Computed values

compound  space group  case  theory  calculated lowest direct bandgap [eV]
Mg3Se2S  Cmc21, #36  under biaxial strain of +0.5% in the (010) plane  HSE06@PBE  3.799
LiF2H  R-3m, #166  under biaxial strain of +2% in the (0001) plane  PBE0@PBE  10.91